Simulation summary

r2SCAN meta-GGA gives NaAlP2S6 (Fdd2) a net magnetization of 0.0 Bohr magnetons per atom.
r2SCAN meta-GGA predicts that Pd1 S1 Te1 (Pca21, No. 29) has a net magnetization of 0.0 Bohr magnetons per atom.
r2SCAN meta-GGA predicts that Ba1 N1 Na3 Sr1 (P21/m, No. 11) has a net magnetization of 0.0 Bohr magnetons per atom.
r2SCAN+rVV10 gives Ba2 Mg1 P2 (Ibam, No. 72) a net magnetization of 0.0 Bohr magnetons per atom.
r2SCAN meta-GGA gives O12 Os1 Rb2 Re2 (I41/a, No. 88) a net magnetization of 0.0 Bohr magnetons per atom.
r2SCAN meta-GGA predicts that pyrite-type PtP2 (Pa-3) has a net magnetization of 0.0 Bohr magnetons per atom.
r2SCAN meta-GGA gives Cs1 Mo1 O4 Rb1 (P-3m1, No. 164) a net magnetization of 0.0 Bohr magnetons per atom.
r2SCAN meta-GGA predicts that C1 O1 Sc2 (P4/mmm, No. 123) has a net magnetization of 0.0 Bohr magnetons per atom.
r2SCAN+rVV10 gives Pd1 Po1 Sb1 (P213, No. 198) a net magnetization of 0.0 Bohr magnetons per atom.
r2SCAN+rVV10 predicts that SrPuCl4 (C2/c) (remark: the magnetic order is undecided) has a net magnetization of 1.0 Bohr magnetons per atom.
r2SCAN+rVV10 gives Ca1 Li1 N1 (Pnma, No. 62) a net magnetization of 0.0 Bohr magnetons per atom.
r2SCAN meta-GGA predicts that BaP8 (P-1) has a net magnetization of 0.0 Bohr magnetons per atom.
r2SCAN meta-GGA gives P1 Pt2 Si1 (Pmn21, No. 31) a net magnetization of 0.0 Bohr magnetons per atom.
HSE06 hybrid DFT gives B2 Mg2 O4 Ti3 (R-3m, No. 166) a net magnetization of 0.0 Bohr magnetons per atom.
r2SCAN+rVV10 predicts that wolframite-type MgWO4 (P2/c) has a net magnetization of 0.0 Bohr magnetons per atom.
rev-vdW-DF2 predicts that Cs1 Hg1 I6 Sc1 (P2/m, No. 10) has a net magnetization of 0.0 Bohr magnetons per atom.
r2SCAN+rVV10 gives Cd1 Cs1 Lu1 Te3 (Cmcm, No. 63) a net magnetization of 0.0 Bohr magnetons per atom.
r2SCAN meta-GGA gives Li1 Mg1 Sb2 Sc1 (P3m1, No. 156) a net magnetization of 0.0 Bohr magnetons per atom.
r2SCAN+rVV10 gives F4 Rb1 Sc1 (P4/mmm, No. 123) a net magnetization of 0.0 Bohr magnetons per atom.
r2SCAN+rVV10 gives Hg2ZnCl4 (Pnma) a net magnetization of 0.0 Bohr magnetons per atom.
r2SCAN meta-GGA predicts that Al1 Nb1 Ta6 (R-3m, No. 166) has a net magnetization of 0.0 Bohr magnetons per atom.
r2SCAN meta-GGA gives SrCuTeF (P4/nmm) a net magnetization of 0.0 Bohr magnetons per atom.
r2SCAN meta-GGA predicts that HfVH3 (P4/nmm) has a net magnetization of 0.0 Bohr magnetons per atom.
r2SCAN+rVV10 predicts that BaTiSi3O9 (P63) has a net magnetization of 0.0 Bohr magnetons per atom.
HSE06 hybrid DFT predicts that cuprous mercuric iodide (Cu2HgI4) (I-4, No. 82) has a net magnetization of 0.0 Bohr magnetons per atom.
r2SCAN meta-GGA gives Hg2 Na2 Sm3 Tl2 (I4/mmm, No. 139) (remark: 4f moments left out; the magnetic order is undecided) a net magnetization of 0.1 Bohr magnetons per atom.
DFT (PBEsol) predicts that Ba1 Pb1 Sn4 (P6/mmm, No. 191) has a net magnetization of 0.0 Bohr magnetons per atom.
HSE06 hybrid DFT gives Rb2AgGaF6 (Fm-3m) a net magnetization of 0.0 Bohr magnetons per atom.
r2SCAN+rVV10 gives silver chromium disulfide (AgCrS2) (R3m, No. 160) a net magnetization of 0.0 Bohr magnetons per atom.
r2SCAN meta-GGA gives Li1 Na1 Tl5 Tm1 (P4/mmm, No. 123) (remark: 4f moments left out) a net magnetization of 0.0 Bohr magnetons per atom.
r2SCAN meta-GGA gives CoNiCuGa3 (P2/m) a net magnetization of 0.0 Bohr magnetons per atom.
r2SCAN+U gives Co1 F4 Li2 (I4/mmm, No. 139) a net magnetization of 0.0 Bohr magnetons per atom.